Simulation summary

Task: estimate the RPBE//rev-vdW-DF2 result for β-H elimination from adsorbed CpRu(CO)2(C2H5) to CpRu(CO)2(C2H4)* + H* on Ru(10-15) precovered with 4.1 C2H5/nm² (1.69 nm² cell) (remark: any barrier to entering the layer is left out).
Answer: E_TS − E(gas-phase reactant) 2.28 eV

Q: What does optB88-vdW//rev-vdW-DF2 give for SiH4(ads) → SiH3(ads) + H(ads) on acetylacetonate-covered Ir(111) (1.9 ligands/nm²) (1.61 nm² cell, acac: acetylacetonate) (remark: the same calculation in rev-vdW-DF2 missed its lab check on clean surfaces' barriers; the path may rise further; any barrier to entering the layer is left out; only an estimate, as no saddle converged)?
A: The E_TS − E(gas-phase reactant) is -0.11 eV.

Task: estimate the r2SCAN+rVV10//rev-vdW-DF2 result for the bond-breaking step MoO2I2* → MoOI2* + O* on oxygen-precovered molybdenum (321), 10.8 O nm⁻² (1.11 nm² cell) (remark: the same calculation in rev-vdW-DF2 missed its lab check on clean surfaces' barriers; the barrier may be far too high, as the path may not begin at the reactant's lowest pose; the saddle has no imaginary mode on a rigid slab; the layer rearranges into a higher form than its reference, and a lower one may exist).
Answer: E_TS − E(gas-phase reactant) -2.77 eV and transition-state destabilisation relative to the clean surface, both energies referenced to the gas (positive = less stable) 4.87 eV

Task: estimate the r2SCAN+rVV10//rev-vdW-DF2 result for the reaction CH3CH2I* → CH3CHI* + H* on Rh(111) precovered with 1.9 (MeCp) per nm² (1.57 nm² cell) (remark: the same calculation in rev-vdW-DF2 missed its lab check on clean surfaces' barriers; any barrier to entering the layer is left out; only an estimate, as no saddle converged; the slab's lower magnetic state isn't used; further bonds break past the saddle; the top lies below the separated reactants or products).
Answer: E_TS − E(gas-phase reactant) -1.06 eV